DFT results

RPA+ on r2SCAN's orbitals predicts that C_i diffusion in ZrO2 (zirconium(IV) oxide) (monoclinic, q=-2) (remark: this method missed its lab check) has a migration barrier (within the (1 0 0) plane) of 1.98 eV.
r2SCAN on a learned potential's paths gives V_Ba migration in Ba5Si8O21 (C2/c, monoclinic) (ion charge: 2, path: the easiest) a migration barrier of 1.46 eV.